Computed values

| Crystal | Space group | Method | Result |
|---|---|---|---|
| SrCrVO5 | #15 | r2SCAN+U | separation of the two highest valence bands in the VBM spin channel 0.14 eV |
| Cs2TcI5Cl | I4mm | r2SCAN+rVV10 | separation of the two highest valence bands in the VBM spin channel 0.04 eV |
| KFe2VCl8 | #2 | r2SCAN+U+rVV10 | separation of the two highest valence bands in the VBM spin channel 0.10 eV |
| Rb6NpO6 | #148 | r²SCAN | separation of the two highest valence bands in the VBM spin channel 0.88 eV; absolute VBM↑–VBM↓ separation 0.83 eV |
| EuSi(PO4)2 | #12 | r²SCAN | separation of the two highest valence bands in the VBM spin channel 0.00 eV |
| Na2HgMnI6 | #146 | r2SCAN+U+rVV10 | separation of the two highest valence bands in the VBM spin channel 0.00 eV |
| Ca5NpN5 | #12 | r²SCAN | separation of the two highest valence bands in the VBM spin channel 0.37 eV |
| Cs2Pm2PaSe6 | #12 | r2SCAN+rVV10 | separation of the two highest valence bands in the VBM spin channel 1.80 eV; absolute VBM↑–VBM↓ separation 1.77 eV |
| CaV4O8 | #8 | r2SCAN+U | separation of the two highest valence bands in the VBM spin channel 0.18 eV |
| MgV2(PO4)2(OH)2 | P-1 | r2SCAN+U | separation of the two highest valence bands in the VBM spin channel 0.19 eV |
| KCuFe(PO4)2 | #14 | r2SCAN+U | separation of the two highest valence bands in the VBM spin channel 0.00 eV |
| K2MnGeF6 | #148 | r2SCAN+U | separation of the two highest valence bands in the VBM spin channel 0.40 eV |